gaseous Co(tmeda), name: (tetramethylethylenediamine)cobalt
functional: r²SCAN-D4//ωB97X-D3(BJ)
remark: the doublet is spin-contaminated, so the true gap may differ much; a ground state's spin is unsure
ΔEel(quartet → doublet): 0.27 eV

gaseous SnMe3(OSiMe3), name: trimethyl(trimethylsiloxo)tin
functional: ωB97M-V//ωB97X-D3(BJ)
remark: not checked against measurements; the ion is at best metastable
electron affinity E(optimized neutral) − E(optimized anion): -0.21 eV
vertical electron detachment energy of the anion: 1.61 eV

Si(100)-(2×1) passivated with one H per dimer atom (two per dimer) at an adsorbed HCl coverage of 0.8 per nm², surface area of 1.18 nm² per cell
functional: r²SCAN+rVV10
remark: a rebuilt layer, which a real surface needn't reach
mean net atomic charge (Bader) before modification, surface Si that gains 1 added Cl neighbours: 0.68 e
q_Si from Bader analysis, averaged over surface Si with 1 bonded added Cl, after modification: 0.61 e
avg. Si-Si back bond length, surface before modification, intact bonds, surface Si with 1 added Cl: 2.373 Å
post-modification average Si–Si back-bond distance (unbroken bonds) at surface Si sites with 1 added Cl: 2.377 Å

amorphous hydrogenated silicon with 10 at.% hydrogen content (simulated as H12Si108), reaction Si-H + H2O → Si-OH + H2 of one molecule with one Si-H bond, at one 1.5 Å bond picked for a low transition state, with the attacked Si bonded to H at 1.50, Si at 2.30, Si at 2.32 and Si at 2.32 Å, and the leaving H to 1 Si
functional: PBE0-D3(BJ) on r²SCAN+rVV10 geometries
remark: barely checked against measurements; a learned potential made the glass; probably about 0.2 eV too low, to judge by coupled cluster on molecules
reaction barrier measured from the molecule's most stable state beside the bond: 1.69 eV

bare W(110), hexanethiol adsorbed, 1.13 nm² cell
functional: transition-state theory on r²SCAN+rVV10
Arrhenius desorption activation energy of the intact molecule at 250 °C: 2.29 eV
log10 of the desorption prefactor of the molecularly adsorbed species in s⁻¹ at 250 °C: 19.0
log10 k_des (k_des in s⁻¹) for desorption of the intact molecule at 150 °C: -8.3
log10 k_des (k_des in s⁻¹) for desorption of the intact molecule at 250 °C: -3.1
log10 k_des (k_des in s⁻¹) for desorption of the intact molecule at 350 °C: 0.4
log10 k_des (k_des in s⁻¹) for desorption of the intact molecule at 450 °C: 3.0

TiSi2 in Cmcm, Ti on Si's site, site of multiplicity 4 and symmetry m2m, lowest such form found
functional: PBEsol + dilute-defect thermodynamics with r²SCAN vibrations
remark: not checked against measurements
log₁₀ of the thermal-equilibrium defect concentration per lattice site at 400 °C at exact stoichiometry: -15.4
base-10 logarithm of the equilibrium number of defects per lattice site at 400 °C in off-stoichiometric material with 0.2 at.% excess silicon: -23.5
base-10 logarithm of the equilibrium number of defects per lattice site at 400 °C in off-stoichiometric material with 0.2 at.% excess titanium: -2.7

alpha-quartz O2Si in P3221, vacancy-C pair (VSi–CSi), charge -4, C1 symmetry, local vibrational mode: the highest of 2, mainly a stretch of O-C
functional: r²SCAN
remark: its lab check passed, but had no case like this; the structure may be metastable in r2SCAN
harmonic vibrational frequency shift on substituting ¹³C for the defect's ¹²C: -44.7 cm^-1
¹⁶O → ¹⁸O isotope shift of the harmonic frequency for an O atom 1.20 Å from the defect C atom: -33.3 cm^-1

the asymmetric 30.0° tilt grain boundary about [0001], (1 -2 1 0)/(1 -1 0 0) in hcp Ru
functional: r²SCAN
maximum interstitial hole radius, hole centre to nearest atom centre: 2.04 Å

Si28B6P4O75 model of BPSG with three B and two P for every 14 Si, reaction B-O + HCl → B-Cl + H-O of one molecule with one B-O bond, single site chosen for a low-energy product: bond length 1.35 Å, B under attack bound to 3 O, departing O bound to 1 B and 1 Si with a bond angle of 134°
functional: PBE0-D3(BJ) on r²SCAN+rVV10 geometries
remark: the glass is a bond-switching model
calculated zone-center band gap of the bare supercell before adding the molecule: 7.73 eV
calculated reactant-state energy gap of the cell at the Gamma point (molecule alongside): 7.78 eV

SiH3N(CH3)2 adsorbed on Si-terminated IrSi(011) (axes b < a < c) precovered with 3.8 PF3 per nm², in-plane cell area 1.57 nm²
functional: rev-vdW-DF2
adsorbate net charge from Bader charge analysis: 0.08 e
adsorption-induced work function shift Δφ: -0.58 eV
maximum harmonic vibrational wavenumber of the adsorbate: 3093 cm^-1

indium and tantalum co-doped tetragonal-phase ZrO2 (P42/nmc), at 3.12% and 3.12% of cation sites, respectively, σ = 0, single SQS configuration, Zr30InTaO64
functional: HSE06 on r²SCAN+rVV10 geometries
remark: not checked against measurements
calculated bandgap (counting any defect levels): 5.56 eV

reaction Al(CH3CH(CH2)CH3)Cl* → AlCl* + CH3CH(CH2)CH3* on Al-terminated θ-CuAl2(001)
functional: RPBE//rev-vdW-DF2
remark: this method puts whole depositions too far uphill
reaction energy E_rxn, non-interacting separate adsorbates: 0.34 eV

a single Cu adatom at a close-packed step, with Ta in every second site of its edge, of Cu(100)
functional: transition-state theory on RPBE with PBEsol's prefactor
remark: the same calculation in r2SCAN+rVV10 missed its lab check on barriers; the added element's arrangement is assumed
per-path rate constant for hopping along the foot of the step at 25 °C: 2.1e+10 s⁻¹
per-path rate constant for hopping along the foot of the step at 100 °C: 5.8e+10 s⁻¹

Cu impurity at the Σ5 (210)[001] symmetric tilt grain boundary in face-centered cubic Rh, Rh substitutional site, 3.7 Å off the boundary plane, 1 solute/0.81 nm²
functional: r²SCAN
remark: this method missed its lab check
E_seg relative to a substitutional site in bulk Rh (negative if bound): -0.15 eV

AlH(N(CH3)3)* → Al(N(CH3)3)* + H* on the Al/Ni-terminated NiAl(110) surface
functional: rev-vdW-DF2
aluminum-hydrogen distance in the activated complex (bond being broken): 2.52 Å
magnitude of the TS imaginary frequency with the slab atoms held fixed: 422 cm^-1
Bader charge on the adsorbate in the transition state (net): 0.57 e
ZPE correction to Ea,fwd: -0.05 eV

isolated neutral Kr–Kr diatomic system, lowest state found, referenced to the free atoms
functional: scalar-relativistic PBE0
remark: the same calculation in r2SCAN missed its lab check on noble gases' repulsion below 80 eV
interatomic potential energy U(r) at r = 0.7 Å: 659.4 eV
interatomic potential energy U(r) at r = 0.8 Å: 410.6 eV
interatomic potential energy U(r) at r = 0.9 Å: 271.1 eV
interatomic potential energy U(r) at r = 1 Å: 185.1 eV
interatomic potential energy U(r) at r = 1.1 Å: 128.4 eV
interatomic potential energy U(r) at r = 1.2 Å: 90.28 eV